1. Ga2SeS, substitutional As on the S site in a sheet, 1 out of 8: r2SCAN meta-GGA net spin magnetization integrated over the cell 1 μB, maximum site-projected spin moment 0.270 μB
2. SrMgAg5 (space group I-4m2), (100) surface, 10.8 Å film: HSE06 hybrid DFT DOS near E_F (about ±0.2 eV) 0.352 states/eV per atom
3. In4GeS3(1 0 0) surface (space group Pmmn, No. 59), d_slab = 8.3 Å: HISS (remark: doubtful: this k-mesh is coarse for a metal) vacuum work function 3.9 eV
4. Ga7P3As4 (space group R3): r2SCAN meta-GGA calculated maximum gap around the Fermi energy 1.525 eV, calculated energy of the lowest unoccupied state relative to the highest occupied state 1.525 eV
5. Cu4TlS3 (copper thallium sulfide) (space group P4/mmm, No. 123), neutral Cu interstitial, supercell size: 32 atoms: OFR2 DOS near E_F (about ±0.4 eV) 0.434 states/eV per atom
6. Pd3Au4Cu (space group C2/m), (010) surface, 6.0 Å film: GGA-PBEsol vacuum work function 5.4 eV
7. W-Cr compound WCr8 (space group I4/mmm, No. 139): GGA-PBEsol formation enthalpy 0.0 eV atom⁻¹
8. BaCuPd2O4 (barium copper palladium oxide) (space group Ama2, No. 40): r2SCAN meta-GGA density 7.596 g/cm³, mean nearest-neighbour distance 2.145 Å, unit cell dimension a 5.926 Å, lattice constant b 8.412 Å, length of lattice vector c 8.379 Å, average nearest-neighbor distance around Cu (CN = 4) 2.082 Å
9. Pt-Ni-Al compound PtNi3Al4 (space group I4/mmm, No. 139): GGA-PBEsol bulk elastic modulus 180 GPa
10. Na2H6PtO6 (space group P-3, No. 147): r²SCAN+D3(BJ) calculated maximum gap around the Fermi energy 3.055 eV, calculated energy of the lowest unoccupied state relative to the highest occupied state 3.055 eV
11. U-Hg compound UHg2 (space group P6/mmm, No. 191), (10-10)-oriented surface, d_slab = 8.8 Å: WC DOS near E_F (about ±0.2 eV) 2.031 states/eV per atom, spin polarization near the Fermi level 53.88 %, maximum site-projected spin moment 2.725 μB
12. CaCdI4 (space group C2/m): r²SCAN+D3(BJ)+SOC formation enthalpy -1.5 eV atom⁻¹
13. Nb2Te3 (niobium telluride) (space group C2/m, No. 12), (1 0 0)-oriented surface, d_slab = 18.6 Å: DFT-LDA DOS near E_F (about ±0.2 eV) 0.575 states/eV per atom
14. Nb12Fe2PdRu (space group Fm-3): r2SCAN meta-GGA atomic volume 17 A^3/atom
15. AgGaSe2 (silver gallium selenide) (space group Pna2_1, No. 33): LAK (remark: doubtful: it includes the strain energy of another functional's geometry) formation enthalpy -0.6 eV atom⁻¹; vs experiment: AgGaSe2 (I-42d): formation enthalpy -239.4 kJ/mol (298 K, EMF)
16. Sr-Ca-Mg compound SrCa3Mg (space group Pm-3m, No. 221), substitutional Sc on the Sr site, 1 out of 6: r2SCAN meta-GGA (remark: doubtful: it includes the strain energy of another functional's geometry) substitution energy E_sub 0.6 eV
17. high-temperature La2WO6(1 0 0) surface, d_slab = 11.0 Å: BLYP (remark: doubtful: it includes the strain energy of another functional's geometry) γ_surf 0.7 J/m2
18. Ba2SrAlO (barium strontium aluminum oxide) (space group P4/mmm, No. 123): GGA-PBEsol formation enthalpy -1.1 eV atom⁻¹
19. AgNO3 (space group R-3c, No. 167), substitutional Cu on the Ag site, 1 out of 6: r2SCAN meta-GGA substitution energy E_sub 0.1 eV
20. In-Sn-Bi compound In10Sn4Bi (space group I4/m, No. 87): r2SCAN meta-GGA unit cell dimension a 11.00 Å, length of lattice vector c 7.739 Å, density 6.500 g/cm³, mean nearest-neighbour distance 3.116 Å, minimum interatomic distance 3.105 Å
21. Ca2AgIn (space group Pmma): GGA-PBEsol formation enthalpy -0.4 eV atom⁻¹
22. Mg-Pt-Sn compound MgPtSn (space group P-62m, No. 189), substitutional Ni on the Pt site (next to 3 Mg and 6 Sn), 1 out of 9: mBEEF DOS near E_F (about ±0.4 eV) 0.335 states/eV per atom
23. CsAc2F7 (space group Cmmm): HSE06 hybrid DFT atomic volume 24 A^3/atom
24. CrPd2O6 (chromium palladium oxide) (space group C2/m, No. 12), two-dimensional crystal, 2-layer stack: r²SCAN+rVV10 energy of cleavage 0.4 J/m2